Simulation summary

1. SnS [Imm2], -1% uniaxial strain along [001]: rev-vdW-DF2 maximum distance from Sn to its first-shell neighbors 2.908 angstrom, mean lateral strain ε_lat 0.310 %